Computed values

Calculations on Na<sub>2</sub>Ni(CN)<sub>4</sub>·3H<sub>2</sub>O in P-1 with r²SCAN+rVV10 shifted to the HSE06 gap yield a direct absorption edge (α = 1 μm⁻¹) of 4.04 eV, a computed absorption onset relative to the band gap of 0.07 eV, a direct absorption edge (α = 10 μm⁻¹) of 4.11 eV, an optical absorption coefficient for vertical transitions at a wavelength of 589 nm of 0.00 per μm and a maximum theoretical PV efficiency for a 0.5-micrometer-thick absorber (direct absorption only) of 0.0 %. With r²SCAN + spin-orbit coupling, we obtain for NaTlCaCl4 in Imma a valence-band spin splitting Δ<sub>v</sub> of 0.00 meV, a valence-band spin-splitting strength α<sub>v</sub> of 0.00 eV Å, a CB spin splitting of 0.00 meV and a conduction band spin splitting parameter α<sub>c</sub> of 0.00 eV Å. With DFT (r2SCAN), we obtain for Y<sub>6</sub>PdAu<sub>5</sub> in Cmmm an average Bader volume of Y of 15.6 Å³, an average Bader volume of Pd of 28.0 Å³ and an average Bader volume of Au of 30.4 Å³. With DFT (r2SCAN), we obtain for Mn<sub>2</sub>Co<sub>2</sub>IrPtGa<sub>2</sub> in P-4m2 a volume-normalized absorption cross section of a small nanosphere in water (400–700 nm) of 10 μm²/μm³ and a volume-normalized absorption cross section of a small nanosphere in water (700–1350 nm) of 7.6 μm²/μm³. Calculations on VCuSb in P4/nmm with DFT (r2SCAN) yield a volume-normalized absorption cross section of a small nanosphere in water (400–700 nm) of 11 μm²/μm³ and a volume-normalized absorption cross section of a small nanosphere in water (700–1350 nm) of 5.4 μm²/μm³. Calculations on KIrBeH<sub>6</sub> in P312 with DFT (r2SCAN) yield a distance between the nearest iridium and hydrogen atoms of 1.66 Å, a distance between the nearest beryllium and hydrogen atoms of 1.74 Å and a distance between the nearest potassium and hydrogen atoms of 2.49 Å. Calculations on NaYCl<sub>4</sub> in P2/c with r²SCAN+rVV10 yield an electron effective mass at 4° from the c axis of 1.3 m_e, a m<sub>e</sub>* along b of 2.4 m_e and an electron effective mass m* along a direction tilted 4° from the reciprocal axis a* of 3.7 m_e. With DFT (r2SCAN), we obtain for Zr<sub>2</sub>TiC<sub>2</sub> in C2/m a ρλ product along the least favorable axis of 38.9 ×10⁻¹⁶ Ω m². Calculations on Na3PbIn3Br8 in R-3m with r²SCAN+rVV10 shifted to the HSE06 gap yield a direct absorption edge (α = 1 μm⁻¹) of 3.69 eV, a computed absorption onset relative to the band gap of 0.79 eV, a direct absorption edge (α = 10 μm⁻¹) of 3.83 eV, an optical absorption coefficient for vertical transitions at a wavelength of 589 nm of 0.00 per μm and a maximum theoretical PV efficiency for a 0.5-micrometer-thick absorber (direct absorption only) of 0.5 %. Calculations on CmH2Cl in P-3m1 with r²SCAN+rVV10 yield a shortest Cm–H bond length of 2.20 Å and a distance between the nearest hydrogen and chlorine atoms of 2.83 Å. Calculations on La<sub>2</sub>Pt<sub>2</sub>O<sub>5</sub> in P4<sub>2</sub>/m with r²SCAN shifted to the HSE06 gap yield a refractive index perpendicular to the c axis at 589 nm of 2.57 and a refractive index n<sub>c</sub> at 589 nm of 2.71. Calculations on Y5Sc4Ir4 in I4/m with DFT (r2SCAN) yield a C11 of 102 GPa, a C12 of 78.1 GPa, a C13 of 79.7 GPa, a C33 of 115 GPa, a C44 of 24.2 GPa and a C66 of 16.1 GPa.